{"compound": "Fe diffusion in fcc Cu (bulk)", "method": "RPBE", "remark": "the same calculation in r2SCAN missed its lab check", "excess energy of Fe on a substitutional site over the most favorable Fe configuration there [eV]": 0.00, "energy of the Fe_Cu–V_Cu pair relative to the most stable Fe state there [eV]": 0.99}